First-principles data

Sr5InAl8 (R-3m), neutral In-on-Sr antisite defect (18-fold site), 28-atom host supercell by r2SCAN -> density of electronic states g(E) within roughly 0.4 eV on either side of the Fermi level 0.414 states/eV per atom
WMoSSe3 (P2/m) by HLE17 -> theoretical maximum gap around the Fermi energy 1.000 eV, theoretical E_gap (HOMO-LUMO) 1.000 eV
hexagonal HoH3O3 by PBEsol -> maximum spin magnetic moment on a single atom 3.902 Bohr magnetons
Y3Zr2N4 (P-3m1) by HSE06 -> density of electronic states g(E) within roughly 0.4 eV on either side of the Fermi level 0.317 states/eV per atom
Mg6La2Ge3 (P-62m) by r2SCAN+SOC -> density of electronic states g(E) within roughly 0.4 eV on either side of the Fermi level 0.191 states/eV per atom
TiTaNbRh (110) surface (F-43m), film thickness 4.5 Å by GAM (remark: doubtful: it includes the strain energy of another functional's geometry) -> specific surface energy 2.51 J/m²
NaAlPo2 (101) surface (I4/mcm), film thickness 8.0 Å by mBEEF -> IP 5.11 eV
VSnS2Se2 (P2/m) by rev-vdW-DF2 -> magnetic moment 0.13 μB per atom
UNCl (100) surface (P4/nmm), film thickness 7.6 Å by PBEsol+SOC -> specific surface energy 0.98 J/m²
CuTa2O6 (100) surface (Imm2), film thickness 8.5 Å by HSEsol (remark: doubtful: it includes the strain energy of another functional's geometry) -> specific surface energy 1.18 J/m²
Au2AgTe4 (C2/c), neutral Au-on-Ag antisite defect, 28-atom host supercell by r2SCAN -> density of electronic states g(E) within roughly 0.4 eV on either side of the Fermi level 0.364 states/eV per atom
Y3Rh2Sn, slab model of the (101) surface, roughly 10 angstroms thick, using the ordered phase's crystallographic axes, outermost rhodium atoms replaced by iridium by HSEsol -> electron work function 3.22 eV
ZrPt5As (P4/mmm), neutral Pt interstitial, 28-atom host supercell by r2SCAN+rVV10 -> density of electronic states g(E) within roughly 0.4 eV on either side of the Fermi level 0.388 states/eV per atom
SnSi3S4Te4 (P1) by r2SCAN+D3(BJ) -> average volume per atom 30.3 Å3/atom
V2MoAl (P42/mmc) by optB88-vdW (remark: doubtful: it includes the strain energy of another functional's geometry) -> formation energy from the elements -0.16 eV atom⁻¹
Pt2NiCu3, slab model of the (001) surface, roughly 11 angstroms thick, using the ordered phase's crystallographic axes, outermost copper atoms replaced by cobalt by PBEsol -> electron work function 5.33 eV
Pd7Cu4In (001) surface (P-1), film thickness 19.8 Å by HSE06 -> density of electronic states g(E) within roughly 0.2 eV on either side of the Fermi level 0.250 states/eV per atom
TiNbWAl9 (Cm), substitutional Mo impurity at the Nb site, substituted fraction x = 1/5 by r2SCAN -> substitution energy E_sub 0.54 eV
Hf2Zr3S7Se3 (Cm) by GW (G₀W₀@r2SCAN) -> theoretical band gap 1.55 eV
W2HfTiSi2Ge6 (C2) by LDA -> density of electronic states g(E) within roughly 0.4 eV on either side of the Fermi level 0.367 states/eV per atom
Si2GeSn (R3m), neutral Ge-site vacancy (site 1 of 2), 32-site supercell, all Δμ = 0 relative to the elemental phases by r2SCAN -> defect formation enthalpy ΔH_f 1.86 eV
Al2PSb (110) surface (I-42d), film thickness 10.3 Å by r2SCAN+D3(BJ) -> EA 4.46 eV
4H-SiC (P63mc), Cd substituting for Si (site 2 of 2), 1 in 16 by r2SCAN -> a-axis length 3.098 Å, cell length c 10.25 Å, average of the 4 shortest interatomic distances from the doping site 2.166 Å, relative change in volume per atom 3.106 %
NbNiAl2 (P4/mmm), (110) surface, 8.0 Å film by r2SCAN+rVV10 -> electron work function 4.48 eV